Calculated properties

GaAs (F-43m) at a substitutional Hf doping level of 6.9×10²⁰ cm⁻³ (Ga-site dopant fraction x = 3.12%), periodic array of neutral dopants, at the undoped r2SCAN lattice, no spin-orbit coupling
functional: r²SCAN
remark: not checked against measurements; dopant states pin the Fermi level, so the carrier count is an estimate
mean energy of the second-lowest majority-spin Hf d level in the conduction band above the valence band edge: 2.07 eV
lowest energy of the second-lowest majority-spin Hf d-like level lying in the conduction band, measured from the valence-band maximum: 1.76 eV
E_top of the second-lowest majority-spin Hf d conduction-band level − E_VBM: 2.23 eV
occupation of the second-lowest resonant Hf d level in the conduction band, spin-majority channel: 0.0 %
Hf projection of the second-lowest majority-spin Hf d-like band in the CB: 29 %